Calculated properties

## Cs₄IrSO₃ [Cm]
SevenNet-0 (machine-learned potential) results
remark: doubtful: the cell and its end members may not have kept one structure
mixing enthalpy with respect to C2/m Cs₄IrO₄ and C2/m Cs₄IrS₄: 18.79 meV/atom